Crystal, Case, Functional, Remark, Mean nearest-neighbor distance of Tl [Å], Displacement of Tl from the lattice site [Å], Mean nearest-neighbor distance of the replaced atom in the undoped host [Å]
"Tl-doped SiGe (F-43m, 3.7×10²⁰ cm⁻³, 1.56% of Si sites substituted)", "long-range-ordered alloy, periodic impurities in the neutral charge state, lattice vectors from r2SCAN before doping, defect point group -43m", r²SCAN, not checked against measurements, 2.577, 0.00, 2.402